rutile SnO2, tin-site silicon by DD-RSH-CAM => distance from the Si atom to its nearest neighbour, O (charge +2) 1.69 Å, displacement of the Si atom from the lattice site (charge +2) 0.31 Å, distance from the Si atom to its nearest neighbour, O (charge +1) 1.75 Å, displacement of the Si atom from the lattice site (charge +1) 0.20 Å, distance from the Si atom to its nearest neighbour, O (charge 0) 1.85 Å, displacement of the Si atom from the lattice site (charge 0) 0.00 Å
alpha-quartz SiO2 (#154), silicon-site cadmium, spin magnetic moments of 1 and 0 μB in charge states +1 and 0, respectively by HISS (remark: it has rearranged away from the named sites; the same atoms are lower as another defect; this method missed its lab check) => transition level above valence band (+1/0) 2.06 eV, transition level below conduction band (+1/0) 6.92 eV
elementary step HCOOH* → HCOO* + H* on EtCp-covered Ru(0001) (1.9 EtCp nm⁻²), surface cell area 1.59 nm² by r2SCAN+rVV10//rev-vdW-DF2 (remark: the same calculation in rev-vdW-DF2 missed its lab check on clean surfaces' barriers; the clean surface's cell may differ in width) => energy of the transition state less that on the clean surface, both relative to the gas -0.07 eV
InGaZnO4 in the amorphous state, O atom (neighbours Zn at 1.93 Å (which has 4 O), Zn at 2.04 Å (5 O), In at 2.12 Å (5 O)), quenched structure 3, no defects, broadening of 1 eV, energy axis shifted so the ZnO peak matches experiment by r2SCAN with half a core hole (remark: such values missed their lab check; a learned potential made the glass) => onset of the O K-edge absorption (where the cross-section reaches 0.25 Mb) 530.73 eV, centroid of the O K-edge absorption (over 528 to 548 eV) 538.40 eV, peak energy of the O K-edge absorption (1st of 3 peaks) 533.9 eV, peak energy of the O K-edge absorption (2nd of 3 peaks) 535.8 eV, peak energy of the O K-edge absorption (3rd of 3 peaks) 538.7 eV